DFT results

With DFT (PBEsol), we obtain for a (0001) film of Al (about 7 Å thick, with In for the outermost Al) a theoretical VBM–CBM gap of 0.0 eV.

With r²SCAN+rVV10, we obtain for a (0 1 0) slab of WTi in Cmmm (4.5 Å film) a theoretical VBM–CBM gap of 0.0 eV.